## CrB-type NbB, strained +1.5% in shear between [001] and [010]
rev-vdW-DF2 results
N(E) within ~0.2 eV of EF: 0.241 states/eV per atom
mean magnitude of the group velocity on the Fermi surface: 5.931 10⁵ m/s
elastic strain energy: 1.506 meV/atom
shearing stress: 2.784 GPa

## HfPtNiCu (Pmmm)
HSE06 hybrid DFT results
remark: without LO-TO splitting
top zone-centre optical mode: 217 cm-1

## GeSe (P3m1), constrained to the GeS lattice
TASK results
theoretical energy band gap: 0.00 eV
expt.: unstrained GeSe (orthorhombic, Pnma): band gap = 1.16 eV

## LiAuH2 (R-3m), uniaxially strained by -1% along [11-20]
DFT-LDA results
remark: without LO-TO splitting
top zone-centre optical mode: 2011 cm-1

## In3AlSb3As (Pmm2)
DFT (PBEsol) results
ΔHf: -0.11 eV per atom

## Sr2Mg3O5 (Immm)
DFT (PBEsol) results
remark: doubtful
c lattice constant: 18.58 Å

## Nb4CoIr3 (I4/mmm)
HSE06 hybrid DFT results
B0: 270 GPa

## Zn2Ga2O5 (R3m), +3% isotropic strain within the (10-10) plane
r2SCAN+D4 results
theoretical direct gap Eg,dir: 1.515 eV

## Na2TeF6 (P-31m)
DFT (PBEsol) results
volume: 14.7 Å³ per atom

## MgAg2SiSe4 (I-4)
PET-MAD-S 1.6 (machine-learned potential) results
stiffness matrix element C44: 17.56 GPa
Hill-averaged Poisson ratio: 0.375
isotropic aggregate VP: 3.776 km s⁻¹
polycrystalline transverse sound velocity: 1.691 km s⁻¹
Debye temperature from elastic constants: 194.0 K

## Y3Zn2CdIn6 (C2/m)
BLYP results
N(E) within ~0.4 eV of EF: 0.396 states/eV per atom

## InAl4As2P3 (R3m)
DFT-LDA results
theoretical direct gap Eg,dir: 1.792 eV

## ZrVBr6 (P-31m)
r2SCAN+D3(BJ) results
volume: 30.2 Å³ per atom

## Si4Ge3Sn (Cm), -1% isotropic strain within the (001) plane
DFT (PBEsol) results
maximum first-shell Ge–neighbour separation r_max: 2.592 Å
relative change in the (001) interplanar spacing: 0.602 %

## Fr4ZnP2 (R-3m)
DFT (PBEsol) results
lowest optical-branch frequency at the BZ center (negative for an imaginary mode): 28.21 cm-1

## CsYZnSe3 (Cmcm)
vdW-DF3-opt2 results
theoretical energy band gap: 2.04 eV
expt.: optical gap = 2.41 eV (orthorhombic, (010) face)

## Zr2PdSb3 (P-4m2), +1.5% isotropic strain within the (001) plane
r2SCAN meta-GGA results
lowest optical-branch frequency at the BZ center (negative for an imaginary mode): 56.70 cm-1

## BeZn3Te4 (P-43m), +1.5% biaxial strain in the (001) plane
MACE-MPA-0 (machine-learned potential) results
elastic strain energy: 2.443 meV/atom
mean biaxial stress (tension positive): 0.926 GPa

## SiSn (P-6m2), +1.6% isotropic strain within the (0001) plane
HSE06 hybrid DFT results
lattice constant a: 4.294 Å
c lattice constant: 6.946 Å
calculated density: 4.395 g/cm^3
average nearest-neighbor distance: 2.500 Å
shortest Si–neighbor distance in the first coordination shell: 2.374 Å
maximum first-shell Si–neighbour separation r_max: 2.626 Å

## Al4Si4As3P (Cm)
r2SCAN+D3(BJ) results
volume: 21.4 Å³ per atom

## MoPd3Se8 (R-3)
DFT (PBEsol) results
volume: 19.1 Å³ per atom

## Co2HfSi2 (I4/mmm), +1.5% biaxial strain in the (100) plane
CHGNet 0.3.0 (machine-learned potential) results
lowest optical-branch frequency at the BZ center (negative for an imaginary mode): 75.79 cm-1

## Ti2Ni3 (C2/m), constrained to the Ti2Au3 lattice
DFT (PBEsol) results
lowest optical-branch frequency at the BZ center (negative for an imaginary mode): 36.43 cm-1

## Y2ScGaN4 (Pmmm)
M06-SX results
theoretical direct gap Eg,dir: 1.834 eV